intermetallic EuPd (Cmcm) by optPBE-vdW (remark: doubtful: the average over energy may be far from the value at the Fermi level itself, and can even change the other way) -> mean density of states in a window of roughly ±0.2 eV centred on EF 4.671 states/eV per atom
intermetallic Au2Ag6Bi (Immm) by DFT (r2SCAN) -> formation energy per atom 0.03 eV/atom
lanthanum platinum silicide LaPt4Si (Cmmm) by hybrid DFT (HSE06) (remark: doubtful: it includes the strain energy of another functional's geometry) -> formation energy per atom -1.08 eV/atom
Cd2LuSbO6 (C2/m), constrained to the Ca2LuSbO6 lattice by DFT (PBEsol) (remark: doubtful) -> hole effective mass (harmonic mean over directions) 2.055 mₑ